First-principles data

We ran HSEsol on TiPdAu (I4mm, tetragonal) (-1.5% biaxial strain in the (110) plane) and found that its density of states within about 0.2 eV of the Fermi level is 0.323 states/eV per atom, its mean Fermi velocity is 5.390 10⁵ m/s, its energy relative to the unstrained cell is 9.226 meV/atom and its mean in-plane stress, positive in tension is -6.698 GPa.
When Ti2PtS4Se2 (P3m1, trigonal) is calculated with r2SCAN+D3(BJ), the density of states within about 0.2 eV of the Fermi level is 0.139 states/eV per atom.